Computed values

When mawsonite (Cu6Fe2SnS8) (+1.5% (001) biaxial strain) is calculated with PET-OMat-S (machine-learned potential) (remark: not the ground state), the strain energy per atom is 2.297 meV per atom and the direction-averaged in-plane stress σip (positive for tension) is 1.315 GPa.
When LaLuP2 in P4/mmm (67% unlike-species pairs, P2/m ordering) is calculated with MACE-MPA-0 (machine-learned potential), the ΔE vs. R-3m order is 84.75 meV per atom.
When MgZn5S4Se2 in P3m1 (pressurized to 4 GPa) is calculated with GW (G₀W₀@HSE06), the calculated band gap is 3.5 eV.
We ran HSE06@PBE on RbGaHf2O6 in P4/mmm (at 2.5 GPa) and found that its calculated band gap is 3.3 eV.